Simulation summary

[DFT (PBEsol)] isolated Pd adatom on Pt(111) (remark: the same calculation in r2SCAN+rVV10 missed its lab check on metal adatoms): adsorption energy relative to the free atom (negative = bound) = -3.669 eV